First-principles data

Compound & Symmetry & Functional & Remark & γ$_{surf}$ [J m⁻²] \\
\hline
SrBi$_2$O$_6$(0001) surface & P$\bar{3}$1m, no. 162 & r2SCAN & perhaps lowered by a distortion & 1.48 \\